Simulation summary

Crystal; Symmetry; Case; Functional; Result
rhombohedral Mg2P2Se6; R-3; N dopant on a Se site (NSe), at the defect's most favorable μ limit; r2SCAN+rVV10 with HSE06 band edges; "defect formation energy of the 0 charge state for EF at the valence band edge 3.01 eV; defect formation energy of the -1 charge state for EF at the valence band edge 3.10 eV"
tetragonal BaAg2O2; I41/amd; O vacancy (VO); r2SCAN with HSE06 band edges; "(2+/+) charge transition level above the VBM 0.58 eV; (2+/+) charge transition level below the CBM 2.48 eV; (+/0) charge transition level above the VBM 1.16 eV; (+/0) charge transition level below the CBM 1.90 eV; (0/2-) charge transition level above the VBM 2.97 eV; (0/2-) charge transition level below the CBM 0.09 eV"
cubic C; Fd-3m; B hopping between interstitial positions, diamond-cubic, q = +1; HSE06 hybrid DFT; three-dimensional migration energy 0.59 eV
cubic CdZn3Se4; P-43m; Zn vacancy (VZn); r2SCAN with HSE06 band edges; emission bandwidth at 300 K for electron capture by a center of charge -1 0.36 eV